Computed values

Compound, Symmetry, Method, Formation enthalpy [eV atom⁻¹]
Pt2Cu2Al, #139, DFT (r2SCAN), -0.57